With RPBE, we obtain for Sb diffusion along the (10-12)[1-210] symmetric tilt grain boundary in hcp Ru (remark: the same calculation in r2SCAN missed its lab check) an energy of the substitutional Sb above the most stable state of Sb there of 0.00 eV and an energy of the pair of substitutional Sb and a vacancy on Ru sites above the most stable state of Sb there of 0.85 eV.